DFT results

Calculations on Ge3Te2O12 (space group R-3) with r2SCAN meta-GGA yield an atomic volume of 14.0 Å³ per atom.